{"compound": "heavily Te-doped AlN (P6₃mc) at a doping level of 6.7×10²⁰ cm⁻³ (1.39% of N replaced)", "system": "periodic neutral doping, host r2SCAN lattice, single mirror plane at the site, without spin-orbit coupling", "method": "LAK on r2SCAN geometries", "remark": "not checked against measurements; one dopant per cell can't show mixed charge states", "number of free carriers per dopant in the host's bands": 0.00}
{"compound": "Na-substituted m-phase HfO2 (P21/c) with a Na cation fraction of 6.25% and a compensating O-vacancy fraction of 4.69%", "system": "fully relaxed Hf30Na2O61 supercell, one special quasi-random structure", "method": "HSE06", "mean static permittivity (at fixed strain)": 16.3, "lowest principal static permittivity (at fixed strain)": 14.4, "middle principal static permittivity (at fixed strain)": 17.0, "highest principal static permittivity (at fixed strain)": 17.5}
{"compound": "interstitial O near the interface of amorphous Hf0.5Zr0.5O2 on amorphous SiO2", "system": "4.0 Å into the amorphous Hf0.5Zr0.5O2 from interface 1, bonded to 3 Hf + 1 O at charge +2, bonded to 1 Hf + 1 Si at charge -2", "method": "r²SCAN", "remark": "one site in one model; includes a wider rearrangement of the stack; the defect moves or rebonds away from this site; not converged with the cell's size; its depth differs with its charge; the same calculation in HSE06 missed its lab check", "effective correlation energy U (charge -1) [eV]": -0.64}
{"compound": "Si–Si bond scission by OH⁻ in water for the silicon model cluster Si(SiH3)(OH)2–SiH3", "system": "associative path, 1 extra explicit water, 1 M etchant", "method": "r2SCAN-D4/SMD//B3LYP-D4", "remark": "this method missed its lab check; with so few waters the separated reactants lie too high, so the etchant seems too reactive", "Gibbs energy of the reactant complex relative to the separated reactants (25 °C) [kJ/mol]": -37.4, "Gibbs energy of the first transition state relative to the separated reactants (Si-O forms and 2 H transfers, 25 °C) [kJ/mol]": 6.2, "Gibbs energy of the first intermediate relative to the separated reactants (adduct, 25 °C) [kJ/mol]": -22.9, "Gibbs energy of the second transition state relative to the separated reactants (Si-Si breaks, 25 °C) [kJ/mol]": -13.2, "Gibbs energy of the second intermediate relative to the separated reactants (with the bond broken and a new group on the center, 25 °C) [kJ/mol]": -50.6, "Gibbs energy of the third transition state relative to the separated reactants (H transfer, 25 °C) [kJ/mol]": -50.2}
{"compound": "amorphous In-Ga-Zn-O (In:Ga:Zn = 1:1:4)", "system": "Zn atom (neighbours O at 2.00, 2.02 and 2.03 Å; H at 1.64 Å; nearest metal Zn at 2.86 Å; 1.64 Å from the defect) at interstitial H (charge -1; as H on metal; nearest metals Zn at 1.6 Å, Zn at 1.8 Å, Zn at 2.7 Å, Zn at 3.0 Å and Ga at 3.1 Å)", "method": "LAK ΔSCF on r2SCAN geometries", "remark": "not checked against measurements; a learned potential made the glass; usually not the lowest form at this charge; without the cell's charged background, about 0.2 eV higher per unit of positive charge", "core-level Zn 2p binding-energy shift (relative to its element's mean in the defect-free film) [eV]": -0.10}
{"compound": "inward diffusion of Si at the stepped Mo(321) surface", "system": "1.8 Si atoms/nm², from its most stable site on the surface to that 2.15 to 4.3 Å deep", "method": "RPBE on rescaled rev-vdW-DF2 geometries", "remark": "not checked against measurements; a whole plane shifted sideways, so it may depend on the slab's size; a lower route may have been missed; the saddle leads to a state with a displaced host atom", "overall barrier (without zero-point energy) [eV]": 6.53}
{"compound": "gaseous WF3(NH2)", "system": "name: amidotrifluorotungsten", "method": "G0W0@ωB97X-D3(BJ)//ωB97X-D3(BJ)", "remark": "not checked against measurements", "binding energy of occupied level 1 (counted from the highest, with levels of like energy grouped) [eV]": 8.7, "binding energy of occupied level 2 (counted from the highest, with levels of like energy grouped) [eV]": 11.7, "binding energy of occupied level 3 (counted from the highest, with levels of like energy grouped) [eV]": 14.3, "binding energy of occupied level 4 (counted from the highest, with levels of like energy grouped) [eV]": 14.7, "binding energy of occupied level 5 (counted from the highest, with levels of like energy grouped) [eV]": 15.5, "binding energy of occupied level 6 (counted from the highest, with levels of like energy grouped) [eV]": 15.8}
{"compound": "sinoite (Si2N2O)", "system": "V_O–V_Si pair, most stable geometry for each charge state", "method": "r²SCAN", "remark": "not checked against measurements", "relaxation volume (charge -1, Fermi level at the valence band top) [Å³]": 6.7, "relaxation volume (charge -1, Fermi level at the conduction band bottom) [Å³]": -3.9}
{"compound": "ZrC", "space_group": "Fm-3m", "system": "Rh migration by the vacancy mechanism, on Zr's site, paired with a vacancy of Zr, rich limits set by the pure elements or spontaneous vacancies, ignoring other compounds", "method": "PBEsol on r2SCAN geometries", "remark": "the same calculation in r2SCAN missed its lab check; a lower path may be missing; diffusion in real samples may be far faster", "activation energy of diffusion with equilibrium vacancies (Zr-rich) [eV]": 10.71, "activation energy of diffusion with equilibrium vacancies (C-rich) [eV]": 9.74}
{"compound": "W/o-ZrO2/W stack in short circuit ((001)-oriented Pca2_1 film, (110)-oriented metal)", "system": "8 cation planes thick, bcc W strained to fit the film, abrupt single-domain model, polarization counted from cubic fluorite, with 1/2 O removed and 1/2 F added for each outermost cation at its top interface", "method": "r2SCAN+rVV10", "remark": "not checked against measurements", "difference between the polarities in the two interfaces' mean electron barrier (polarized up minus down) [eV]": -0.10, "energy difference between the polarities (polarized up minus down) [J/m²]": -0.08, "voltage on the top electrode that makes both polarities equally stable (to first order) [V]": 0.07}
{"compound": "cubic Ir", "space_group": "Fm-3m, no. 225", "system": "randomly placed Ge atoms on Ir sites, concentration of 5.8 per 100 host sites", "method": "PBEsol", "density [g/cm³]": 21.8, "volume change from the perfect crystal with as many sites (uncertain by 0.5 points or more) [%]": 0.2}
{"compound": "aqueous conversion of [Mn(C2HO4)(H2O)4]⁺ (octahedral, sextet, ligand bound by 2 carboxyl O, protonated at carboxyl O) to [Mn(C2HO4)(H2O)5]⁺ (octahedral, sextet, ligand bound by 1 carboxyl O, protonated at carboxyl O)", "system": "balanced by liquid water; ligand, in any protonation state: oxalate", "method": "PBE0-D3(BJ)/SMD//B3LYP-D4 with no outer waters", "remark": "not checked against measurements", "standard Gibbs energy change at 25 °C [kJ/mol]": 3.7}